When an O atom (bonded to 1 In, 1 Ga and 1 Zn at 1.85 to 2.08 Å) in a-InGaZnO (In:Ga:Zn = 3:2:1) (defect-free quenched configuration #7) is calculated with r2SCAN with semicore states (remark: such values missed their lab check; a learned potential made the glass), the ¹⁷O C_Q is 5.83 MHz.